crystal & symmetry & theory & remark & ΔE$_{f}$ [eV per atom] \\
\hline
ordered Ba$_{0.5}$Ca$_{0.5}$HfO$_{3}$ & P4/mmm & PBEsol & - & -3.33 \\
Hf2 K1 O6 Sc1 & P4/mmm & PBE & doubtful: it includes the strain energy of another functional's geometry & -2.88 \\
S4 Se4 Ti1 V3 & P-6m2 & PBE & doubtful: it includes the strain energy of another functional's geometry & -0.89 \\
K1 O6 Sc1 Zr2 & Amm2 & LDA & doubtful: it includes the strain energy of another functional's geometry & -3.55 \\
Nb1 O4 V1 & I-4m2 & PBEsol & - & -2.52 \\
Mo1 Re1 S3 Se1 & P3m1 & PBE+D3(BJ) & - & -0.64 \\
Cl3 Mg1 Zr1 & Cmcm & PBE & doubtful: a missing or small moment may come from starting with too little spin, or none & -0.86 \\
RuNi2Cd & Fm-3m & SCAN & doubtful & 0.32 \\
ordered Si$_{0.5}$Ge$_{2.5}$N$_{4}$ & Pm & PBEsol & doubtful: two programs disagree under PBEsol & -0.38 \\
Ge2 Si1 Zr1 & P3m1 & rSCAN & doubtful: it includes the strain energy of another functional's geometry & 0.28 \\
Hg2 Mg1 S1 Te2 & P3m1 & MACE-MPA-0 (machine-learned potential) & - & -0.42 \\
B1 Ta2 & I4/mcm & LDA & doubtful: it includes the strain energy of another functional's geometry & -0.54 \\